Q: What does HSE06 give for CsCmMo2O8 (Pccm)?
A: The calculated E_gap is 4.93 eV.

Task: estimate the HSE06 result for NbCrGaO6 (No. 102).
Answer: calculated E_gap 1.78 eV

Q: What does HSE06 give for FeRbF4 (No. 59)?
A: The calculated E_gap is 4.87 eV.

Q: What does HSE06 give for RbNaZrBr6 (P-31c)?
A: The calculated E_gap is 4.15 eV.

Task: estimate the HSE06 result for YCsTe2 (No. 166).
Answer: calculated E_gap 1.95 eV

Task: estimate the HSE06 result for C7H2AgI3O2 (P21/c).
Answer: calculated E_gap 3.40 eV

Q: What does r2SCAN+U give for GaCu2DySr2O7 (No. 46) (remark: 4f levels left out)?
A: The calculated E_gap is 1.22 eV.

Q: What does HSE06 give for Ba3P2 (I-42d)?
A: The calculated E_gap is 0.66 eV.

Task: estimate the r²SCAN result for Sn3ZnIr2Ba2 (No. 8).
Answer: calculated E_gap 0.00 eV

Q: What does HSE06 give for Fe3(SO4)2(OH)5·2H2O (No. 1)?
A: The calculated E_gap is 3.72 eV.

Task: estimate the r2SCAN+U result for orthorhombic La2CoO4 (Cmce).
Answer: calculated E_gap 2.50 eV

Q: What does HSE06 give for RhKGeO4 (No. 74)?
A: The calculated E_gap is 3.15 eV.

Task: estimate the HSE06 result for Al2NaKH8 (No. 166).
Answer: calculated E_gap 5.93 eV

Task: estimate the HSE06 result for NiRbP (No. 129).
Answer: calculated E_gap 0.00 eV

Task: estimate the r2SCAN+rVV10 result for AlPS4 (No. 2).
Answer: calculated E_gap 2.74 eV

Task: estimate the HSE06 result for Tl2VCl5F (I4mm).
Answer: calculated E_gap 1.99 eV